| Crystal | System | Method | Enthalpy of mixing from the two-dimensional end members Bi₃SbTe₆ and Bi₃SbSe₆ of the same structure type [meV atom⁻¹] |
|---|---|---|---|
| Bi₃SbTeSe₅ | nanosheet | LDA | 25.81 |